Simulation summary

According to RPBE on rescaled r2SCAN geometries, the bound F–vacancy pair, with the vacancy on the Ni site, in trigonal Al3Ni2 (space group P-3m1) (remark: not checked against measurements) has a log₁₀ cv for 50% F trapping at 100 °C (cv in vacancies per host atom) of -12.9, a log₁₀ cv for 50% F trapping at 400 °C (cv in vacancies per host atom) of -7.4 and a log₁₀ cv for 50% F trapping at 800 °C (cv in vacancies per host atom) of -4.8. At the DFT-r2SCAN level, a Ga atom (bonded to 4 O; to 5 O without the defect; 2.81 Å from the defect) at an O vacancy (charge +2; the missing O was bonded to 3 Ga; nearest metals Ga at 2.2 Å, Ga at 2.5 Å, Ga at 2.6 Å, Ga at 2.8 Å and Ga at 3.1 Å) in amorphous InGaO_x (In/Ga = 2/1) (remark: not checked against measurements; a learned potential made the glass; the structure isn't a minimum in HSE06; without the cell's charged background, about 0.2 eV higher per unit of positive charge; with the core hole its sign may differ) shows a Ga 1s binding energy shift in the initial-state approximation, relative to the Ga mean in the pristine film of 0.58 eV and an initial-state Ga 1s core-level binding energy shift relative to the same atom in the defect-free structure of 0.22 eV. At the r2SCAN+rVV10//rev-vdW-DF2 level, the reaction Cu(CH3CH(CH2)CH3)* + H* → Cu* + CH3CH(CH3)CH3* on Al/Cu-terminated θ-CuAl2(101) (remark: the same calculation in rev-vdW-DF2 missed its lab check; a bond is so stretched that an adsorbate may be little more than its pieces; the barrier may be far too high, as the path may not begin at the reactant's lowest pose; the path may not begin at the reactant's pose) shows an Ea relative to separately adsorbed reactants of 1.19 eV. According to r2SCAN+rVV10//rev-vdW-DF2, the reaction Ir(CH2CHCH)* → Ir* + CH2CHCH* on Al/Ir-terminated IrAl(110) precovered with 5.9 Al(CH3) per nm² (supercell area of 1.02 nm²) (remark: the same calculation in rev-vdW-DF2 missed its lab check on clean surfaces' barriers; the layer rearranges into a higher form than its reference, and a lower one may exist; an adsorbed state may be short-lived; the saddle is mainly another motion than the bond's breaking) has a transition-state energy relative to the adsorbed reactant of 2.20 eV.